{"compound": "ordered Hf0.5Zr0.5O2", "space_group": "Pc", "system": "Rh incorporated on the Hf sublattice, polar orthorhombic phase, Hf and Zr in alternate (001) planes, charge +1, spin 1, about C1 symmetry, nucleus: Zr with 7 O at 2.06 to 2.28 Å, 3.64 Å from the atom with the most spin", "method": "hybrid DFT (HSE06)", "remark": "not checked against measurements; the sign means little, as η is near 1", "⁹¹Zr nuclear quadrupole coupling constant (NQCC) [MHz]": 16.1, "asymmetry parameter of the electric-field-gradient (EFG) tensor": 0.91}
{"compound": "monoclinic zirconia", "system": "N incorporated on the O sublattice adjacent to the F interstitial, charge -1, spin 1/2, on the O site with 3 Zr at a mean 2.09 Å, about C1 symmetry, nucleus: Zr with 6 O at 2.05 to 2.32 Å and 1 N at 2.18 Å, 2.18 Å from the atom with the most spin", "method": "DD-PBE0 on HSE06 geometries", "remark": "this charge is never the stable one", "⁹¹Zr nuclear quadrupole coupling constant (NQCC) [MHz]": -33.4, "site spin magnetisation (Voronoi-cell integration) [electrons]": -0.009}